r2SCAN+rVV10 gives rs-AlN with 8.33 cation% Ca and 4.17 cation% Ta (stress-free, one quasi-random Al42Ca4Ta2N48 cell) an ECN(N) of 5.7 and a mean bond distance of N to its bonded neighbours of 2.052 Å. r2SCAN+rVV10 predicts that HNEtMe adsorbed on Si0.5Ge0.5(100)-(2×1), with one H on each dimer atom (coverage 0.82 per nm², intact) (remark: one random arrangement of the alloy) has a deformation energy of the substrate of 0.02 eV, an adsorbate preparation energy of 0.00 eV, an adsorbate-slab interaction energy, excluding deformation energies of -0.37 eV and a ΔE$_{c}$,nl on adsorption (nonlocal dispersion term) of -0.23 eV. ωB97M-V//ωB97X-D3(BJ) predicts that the gas-phase dissociation SiF(NMe2) → SiF + NMe2 (remark: not checked against measurements) has a bond dissociation energy (BDE) at 0 K of 4.21 eV. HSE06 on r2SCAN geometries gives a Zn atom (bonded to 4 O; 3.78 Å from the defect) at an O vacancy (charge 0; the missing O was bonded to 1 In, 2 Ga and 1 Zn; nearest metals Ga at 1.6 Å, In at 1.7 Å, Ga at 2.1 Å, Zn at 2.5 Å and Zn at 3.6 Å) in amorphous In-Ga-Zn-O (In:Ga:Zn = 1:2:1) (remark: such values missed their lab check; a learned potential made the glass) a ⁶⁷Zn quadrupolar coupling constant C_Q of -23.6 MHz. CCSD(T)//ωB97X-D3(BJ) predicts that the gas-phase dissociative electron attachment e⁻ + GeMe(vinyl) → Ge(vinyl)⁻ + CH3 (remark: not checked against measurements) has a reaction threshold energy from thermochemistry at 0 K of 1.70 eV. r2SCAN+rVV10 gives Sc-doped wurtzite AlN with Sc on 16.7% of cation sites ((0001) film at -1% biaxial strain, one quasi-random Al40Sc8N48 cell, uniform polarization reversal through the layered hexagonal structure) (remark: not checked against measurements) a ferroelectric switching energy barrier of 408.0 meV per formula unit and an energy of the polarization-reversed state with respect to the starting state, for a fixed dopant arrangement of 1.3 meV per formula unit. ωB97M-V//r2SCAN+rVV10 predicts that the reaction AlCl2* + F* + SiCl4(g) → AlCl3* + SiFCl3(g) at a top Al atom (originally bonded to 2 O and 2 F) on amorphous Al2O3 with 7.2 F per nm² (1.11 nm² cell) (remark: not checked against measurements; a state may be metastable; one patch of a glass that a learned potential made; the surface is metastable, as it has a lower form) has a reaction energy for uptake of the ligand of 0.59 eV. rev-vdW-DF2 with HSE06 band edges gives an interstitial Cu atom (Cu$_\text{i}$) in diamond (carbon) (with the pure elements as reservoirs) (remark: a lower state may be missing; not checked against measurements) a defect formation enthalpy with the Fermi energy at midgap of 17.00 eV and a most stable charge state with the Fermi level at midgap of 1 e. transition-state theory on r2SCAN+rVV10 predicts that MoCl5 adsorbed on a full inhibitor layer of butylphosphonic acid (bound by BuPO3H2 + OH* → PC4H10O3* + H2O; 5.6 per nm²) on Cu$_{2}$O(100) with 5.6 bridging OH/nm² (model of native copper oxide) (1.43 nm² cell) (remark: not checked against measurements; the adsorbed precursor is ionized, so this holds only at about one per cell; with estimated vibrations) has an Arrhenius desorption activation energy of the intact molecule at 400 °C of 0.71 eV, a log10 of the prefactor of molecular desorption in s⁻¹ at 400 °C of 16.5, a log10[k$_{des}$,mol (s⁻¹)] at 250 °C of 9.7, a log10[k$_{des}$,mol (s⁻¹)] at 400 °C of 11.2 and a log10[k$_{des}$,mol (s⁻¹)] at 550 °C of 12.2. RPBE on r2SCAN+rVV10 geometries gives Na single atom on free-standing 1L 1H-MoS$_{2}$ with an opposite-face S divacancy at minimum separation, at 2% biaxial tensile strain (remark: the same calculation in r2SCAN+rVV10 missed its lab check) a binding energy at the most stable site, relative to the free atom (positive = bound) of 2.01 eV, a transition-state energy relative to the isolated atom, for passage through the sheet of 3.26 eV, an energy relative to an adatom on the pristine sheet at its deepest site of -0.82 eV and an energy of the penetration transition state referenced to the adatom on the pristine sheet of 4.45 eV. ωB97M-V//r2SCAN+rVV10 predicts that the reaction Hf(CH3CN)* + 4 F* → Hf vacancy + HfF4(CH3CN)(g) at a top Hf atom (originally bonded to already come out onto the surface, 6.3 Å from its site, and has 6 F) on fluorinated monoclinic HfO2(-111), with 18.3 F per nm² (in a rebuilt form of the surface, 1.31 nm² cell) (remark: not checked against measurements; the surface has many rebuilt forms, and lower ones may exist; the surface is metastable, as it has a lower form) has a desorption energy of the etching product of 3.44 eV. LAK on r2SCAN geometries gives an H atom (neighbours In at 1.81 Å (which has 4 O), In at 2.02 Å (3 O); nearest O at 2.45 and 2.69 Å) at an O vacancy holding one H (charge 0; as H on metal; the missing O was bonded to 3 In; nearest metals In at 1.7 Å, Zn at 2.4 Å, In at 2.5 Å, Zn at 2.5 Å and Zn at 3.2 Å) in amorphous In-Zn oxide (In:Zn = 2:1) (remark: a learned potential made the glass; the structure isn't a minimum in HSE06; it may ionize in a larger cell; this form is never the stable one in HSE06) an atomic s spin population ρ$_{s}$ in the PAW sphere of 0.044 electrons. r2SCAN+rVV10 predicts that the (101) surface of anatase TiO$_{2}$, initially clean, following adsorption of 2.6 HF nm⁻² (1.16 nm² cell) has an avg. Bader partial charge, added H on 1 O of 0.62 e and a mean H-O bond length for added H bonded to 1 O of 0.962 Å. r2SCAN gives NiSi (nickel monosilicide) (Pnma) (MnP-type structure, axes b < a < c, in biaxial tension in (100), equal strains in the plane, free along its normal) an ε$_{⊥}$ at biaxial strain ε$_{∥}$ = 7% of -5.8 %, an ε$_{⊥}$ at biaxial strain ε$_{∥}$ = 7.2% of -6.1 %, an ε$_{⊥}$ at biaxial strain ε$_{∥}$ = 7.5% of -6.6 % and an ε$_{⊥}$ at biaxial strain ε$_{∥}$ = 8% of -7.1 %. PBEsol + Boltzmann transport predicts that L10 CdPd (remark: the same calculation in r2SCAN missed its lab check) has a phonon-limited electrical resistivity along a at 295 K of 4.12 uOhm cm, a ρ$_{ph}$ along the c axis at 295 K of 2.07 uOhm cm and an orientationally averaged phonon-limited resistivity at 295 K of 3.10 uOhm cm. HSE06 (partly with r2SCAN force constants) + T-matrix and Boltzmann transport gives Br on the N site (Br$_\text{N}$) in wurtzite gallium nitride (charge +2, no free-carrier scattering, averaged over directions) (remark: the same calculation in r2SCAN missed its lab check on dopants that give free carriers; the defect's scattering is probably a little low) a lattice contribution to the thermal conductivity at 300 K with 1 × 10¹⁷ defects per cm³ of 238 W/(m K), a κ$_{ph}$ (T = 300 K, n$_{def}$ = 1 × 10¹⁸ cm⁻³) of 231 W/(m K), a 300 K lattice thermal conductivity at a defect density of 1E19 cm-3 of 191 W/(m K), a k$_{ph}$ (300 K, defect conc. 1e20 cm⁻³) of 100 W/(m K) and a k$_{L}$ (300 K, defect conc. 1e21 cm⁻³) of 39.4 W/(m K).